First-principles data

hybrid DFT (HSE06) predicts that Hf<sub>2</sub>TiGa<sub>2</sub>(100) surface in P4/mbm, no. 127 (film thickness 10.4 Å) has an electronic DOS in a window of about ±0.2 eV centered on the Fermi energy of 0.390 states/eV per atom, a spin polarisation in the vicinity of the Fermi level of 16.67 % and a maximum spin magnetic moment on a single atom of 1.337 μB.
DFT (LDA) gives WRuNiSi<sub>3</sub>(11-20) surface in R3m, no. 160 (film thickness 7.8 Å) an electronic DOS in a window of about ±0.2 eV centered on the Fermi energy of 0.508 states/eV per atom.
DFT (LDA) predicts that Y<sub>3</sub>RhIn<sub>2</sub>Al<sub>3</sub>(10-10) surface in P-62m, no. 189 (film thickness 18.5 Å) (remark: doubtful) has an electronic DOS in a window of about ±0.2 eV centered on the Fermi energy of 0.668 states/eV per atom.
DFT-PBEsol gives NiAlGe(110) surface in F-43m, no. 216 (film thickness 9.9 Å) (remark: doubtful) an electronic DOS in a window of about ±0.2 eV centered on the Fermi energy of 0.350 states/eV per atom.
MGGAC gives VMo<sub>2</sub> in C2/m, no. 12 an electronic DOS in a window of about ±0.2 eV centered on the Fermi energy of 0.536 states/eV per atom.
DFT-PBEsol predicts that the (010) surface of Sr3In4Ge2 in C2/m (6.9 Å film) has an electronic DOS in a window of about ±0.2 eV centered on the Fermi energy of 0.584 states/eV per atom.
DFT (r2SCAN) gives the (010) surface of CaTi2N3 in Immm (8.3 Å film) an electronic DOS in a window of about ±0.2 eV centered on the Fermi energy of 0.345 states/eV per atom.
DFT (r2SCAN) gives Nb<sub>2</sub>S in P4/nmm, no. 129 an electronic DOS in a window of about ±0.2 eV centered on the Fermi energy of 0.639 states/eV per atom.
DFT-PBEsol predicts that LaAu<sub>4</sub>AgGa<sub>2</sub>(11-20) surface in R-3m, no. 166 (film thickness 4.4 Å) (remark: doubtful) has an electronic DOS in a window of about ±0.2 eV centered on the Fermi energy of 0.678 states/eV per atom.
DFT (r2SCAN) gives TiSe(110) surface in Pnma, no. 62 (film thickness 9.0 Å) an electronic DOS in a window of about ±0.2 eV centered on the Fermi energy of 0.763 states/eV per atom.
DFT-PBEsol gives ZrGa<sub>2</sub>Al(100) surface in I-4m2, no. 119 (film thickness 3.9 Å) (remark: doubtful) an electronic DOS in a window of about ±0.2 eV centered on the Fermi energy of 0.499 states/eV per atom.
WC gives CoPd(10-10) surface in P-3m1, no. 164 (film thickness 4.6 Å) an electronic DOS in a window of about ±0.2 eV centered on the Fermi energy of 1.418 states/eV per atom, a spin polarisation in the vicinity of the Fermi level of -51.70 % and a maximum spin magnetic moment on a single atom of 1.944 μB.
hybrid DFT (HSE06) gives La<sub>3</sub>CrAl<sub>3</sub>Ge<sub>2</sub>(10-10) surface in P-62m, no. 189 (film thickness 6.2 Å) an electronic DOS in a window of about ±0.2 eV centered on the Fermi energy of 0.302 states/eV per atom, a spin polarisation in the vicinity of the Fermi level of -8.64 % and a maximum spin magnetic moment on a single atom of 3.995 μB.
v2-sregTM predicts that ZrIr<sub>2</sub>In(100) surface in I4/mmm, no. 139 (film thickness 4.3 Å) (remark: doubtful) has an electronic DOS in a window of about ±0.2 eV centered on the Fermi energy of 0.682 states/eV per atom.
HSE12s gives WNi<sub>3</sub>Zn<sub>2</sub>(110) surface in P4/mmm, no. 123 (film thickness 3.8 Å) an electronic DOS in a window of about ±0.2 eV centered on the Fermi energy of 0.329 states/eV per atom.
hybrid DFT (HSE06) predicts that Ti<sub>3</sub>Cu<sub>2</sub>(101) surface in I4/mmm, no. 139 (film thickness 12.0 Å) has an electronic DOS in a window of about ±0.2 eV centered on the Fermi energy of 0.647 states/eV per atom.